transition-state theory on ωB97M-V//r2SCAN+rVV10 run on hydroxylated monoclinic ZrO2(-111), with 4.5 bridging OH per nm², reaction C3H9OSi* + H2O → C3H10OSi + OH* at a full inhibitor layer of (dimethylamino)trimethylsilane (bound by SiMe3(NMe2) + H* → SiC3H9* + C2H7N; 3.0 per nm²), 1.33 nm² cell, gas at 10 Pa (remark: r2SCAN+rVV10 missed its lab check on layers' densities and losses; a higher saddle may lie on the way) finished: log10 of the net rate per site in s⁻¹, ignoring competing reactions (150 °C) = -2.8, log10 of the net rate per site in s⁻¹, ignoring competing reactions (250 °C) = -1.2, log10 of the net rate per site in s⁻¹, ignoring competing reactions (350 °C) = -0.8, log10 of the net rate per site in s⁻¹, ignoring competing reactions (450 °C) = -0.6